First-principles data

wurtzite AlN in P63mc, Be on Al's site next to Ge on Al's site, charge +1, spin 1/2, about C1 symmetry, nucleus: Al with 4 N at 1.86 to 1.90 Å, 1.88 Å from the atom with the most spin; HSE06 hybrid DFT; quadrupole coupling eQVzz/h of ²⁷Al: -4.00 MHz; field-gradient asymmetry η: 0.47; net spin on the atom (in its Voronoi cell): -0.001 electrons; net s spin on the atom (in its PAW sphere): -0.003 electrons; net p spin on the atom (in its PAW sphere): -0.005 electrons; net d spin on the atom (in its PAW sphere): 0.004 electrons